Computed values

1. RbGeO6I (space group P312, #149): DFT (r2SCAN) average volume per atom 15.7 Å3/atom
2. Ta4Ti2ZrHfGe4 (space group Amm2, #38), at 4 GPa: r²SCAN+SOC average volume per atom 17.4 Å3/atom